Calculated properties

| Formula | Space group | Theory | Formation energy [eV/atom] |
|---|---|---|---|
| Pd4ZrHf3Ge4 | Pm | PBEsol | -0.92 |